Calculated properties

| crystal | theory | remark | energy at the penetration transition state, referenced to the free atom [eV] |
|---|---|---|---|
| one Ta atom on a free-standing pristine WS2 monolayer with the trigonal prismatic 1H structure | RPBE on r²SCAN+rVV10 geometries | the same calculation in r2SCAN+rVV10 missed its lab check | 0.82 |